[DFT (PBE)] rhombohedral Li3Sn in R-3m: enthalpy of formation = -0.35 eV/atom